r²SCAN shifted to the HSE06 gap run on InCo2Ta2Sb (space group I-42d) finished: refractive index for 589 nm light polarised normal to the c axis = 6.02, c-axis refractive index at 589 nm = 6.07
r²SCAN shifted to the HSE06 gap run on Zn2GeSe4 (space group I-4) finished: refractive index for 589 nm light polarised normal to the c axis = 2.96, c-axis refractive index at 589 nm = 2.99
r²SCAN+rVV10 shifted to the HSE06 gap run on C26H30N4S4 (space group P-1) finished: refractive index at 589 nm in a direction 65° from the a axis = 1.61, refractive index n at 30° from [010] (λ = 589 nm) = 2.13, refractive index at 589 nm at 19° to the c axis = 2.57
r²SCAN+U+rVV10 shifted to the HSE06 gap run on vanadium(III) oxybromide (VOBr) (space group Pmmn) finished: refractive index for 589 nm light polarised parallel to the a-axis = 2.22, index of refraction for b-polarized light (589 nm) = 2.07, c-axis refractive index at 589 nm = 2.13